Calculated properties

Within hybrid DFT (HSE06), AlBAs2 (P-4m2) (+1.5% biaxial strain in the (001) plane) is found to have a calculated lowest direct band-gap energy E_dir of 1.175 eV, an E_strained − E_unstrained of 4.591 meV per atom and a mean in-plane stress (negative in compression) of 2.673 GPa.

Within SCAN0, CsMg3ZnPAs2 (No. 25) is found to have a calculated lowest direct band-gap energy E_dir of 2.663 eV.